First-principles data

Within DFT-r2SCAN, BaNdO(BO3) (Pm) is found to have a largest squared coupling factor of the thickness-shear mode of 16.2 %, a maximum effective transverse piezoelectric coefficient e31,f of 2.19 C/m2 and a maximum energy harvesting figure of merit e31,f²/ε of 18.7 GPa.

SrCdZnO3 (Cc, No. 9) was studied in DFT-PBEsol, where its largest squared coupling factor of the thickness-shear mode equals 48.5 %, its maximum effective transverse piezoelectric coefficient e31,f equals 2.56 C/m2 and its maximum energy harvesting figure of merit e31,f²/ε equals 41.6 GPa.